Calculations on trigonal Na7BaCs4 in P-3m1 with MACE-MPA-0 (machine-learned potential) yield a formation energy from the elements of 0.04 eV atom⁻¹.